cubic Al2 As8 Ge3 Mg3 [I4̄3m]
functional: DFT (PBEsol)
volume: 24.4 Å³ per atom

trigonal Cl1 Ga1 Mg1 S2 [P3̄m1]
functional: HSE06 hybrid DFT
theoretical band gap: 2.71 eV

spinel MgIn2O4 [Fd-3m]
functional: r2SCAN meta-GGA
bulk modulus: 148 GPa

tetragonal Hf1 Ni2 Zr2 [P4/mbm]
functional: r2SCAN meta-GGA
energy of formation: -0.32 eV per atom

orthorhombic Hf2 Sc3 Sn3 [Cmcm]
functional: r2SCAN meta-GGA
density: 7.85 g/cm³
energy above competing phases: 29 meV/atom
cohesive energy: 4.92 eV/atom
states at Fermi level: 0.53 per eV per atom

Zr6Zn7Al13 [Cmmm], (010) surface
functional: RPBE
adsorption energy of Cl by RPBE: -1.43 eV
adsorption energy of OH by RPBE: -1.13 eV
adsorption energy of Cl less that of OH by RPBE: -0.30 eV

(1 0 0)-oriented tetragonal Be4 Sb2 Te3 surface [P4̄m2]
functional: r2SCAN meta-GGA
surface energy: 0.42 J/m²

(1 1 1)-oriented cubic Al1 Li1 Re2 surface [F4̄3m]
functional: r2SCAN meta-GGA
surface energy: 2.28 J/m²